DFT results

Within r2SCAN, Ti2AlC in P63/mmc (MAX-phase structure, in shear on (0001) along [2-1-10], other stresses relaxed) is found to have a separation of the titanium–aluminum neighbours most extended by the load when sheared to 0% strain of 2.885 Å, a separation of the titanium–aluminum neighbours most extended by the load when sheared to 1.4% strain of 2.908 Å, a separation of the titanium–aluminum neighbours most extended by the load when sheared to 3.5% strain of 2.948 Å, a separation of the titanium–aluminum neighbours most extended by the load when sheared to 7% strain of 3.025 Å, a separation of the titanium–aluminum neighbours most extended by the load when sheared to 10.5% strain of 3.117 Å and a separation of the titanium–aluminum neighbours most extended by the load when sheared to 12.2% strain of 3.169 Å.